First-principles data

We ran DFT (PBE) on a two-dimensional crystal of In1 Sc1 Se2 Te1 (remark: doubtful: differences from other cells or methods may come from unequal k-meshes, smearings or other settings; without LO-TO splitting) and found that its maximum zone-center phonon frequency (no LO-TO splitting) is 256 cm^-1.